Calculated properties

reaction NiCp(NO)* → Ni(Cp)* + NO* on Al-terminated Ni2Al3(10-11) / rev-vdW-DF2 (remark: this method puts whole depositions too far uphill) / reaction energy relative to isolated adsorbed species, without coadsorbate interactions -2.36 eV
gaseous ZnH(hmds), name: (bis(trimethylsilyl)amido)hydridozinc / G0W0@ωB97X-D3(BJ)//ωB97X-D3(BJ) (remark: not checked against measurements) / binding energy of the occupied level numbered 8 from the HOMO, degenerate sets counted once 13.5 eV / binding energy of the occupied level numbered 9 from the HOMO, degenerate sets counted once 13.9 eV / binding energy of the occupied level numbered 10 from the HOMO, degenerate sets counted once 14.1 eV / binding energy of the occupied level numbered 11 from the HOMO, degenerate sets counted once 14.3 eV / binding energy of the occupied level numbered 12 from the HOMO, degenerate sets counted once 14.5 eV / binding energy of the occupied level numbered 13 from the HOMO, degenerate sets counted once 14.6 eV
Mo(PhMe) adsorbed on Mo(110) precovered with 9.1 O per nm², cell cross-section 1.75 nm^2 / r2SCAN+rVV10//rev-vdW-DF2 (remark: the same calculation in rev-vdW-DF2 missed its lab check on clean surfaces; an adsorbate's ring lies on the surface, and has nearly left its metal; the clean surface was searched harder than the layer; the clean surface's cell may differ in width; it binds differently on the clean surface) / E_ads − E_ads(clean surface), positive if weaker 0.68 eV
bixbyite scandium oxide, scandium-site aluminum (Al_{Sc}), Sc site surrounded by 6 O atoms averaging 2.12 Å away, m_tot(q = +1) = 1 μB, m_tot(q = 0) = 0 μB, q = +1 not in its ground-state configuration / HISS (remark: from an extrapolated curve; such barriers missed their lab check, and real ones can be far lower) / classical thermal barrier for hole capture from the 1D configuration-coordinate model, starting charge state 0 0.07 eV / activation barrier for capture of a hole at charge 0, Marcus model 0.08 eV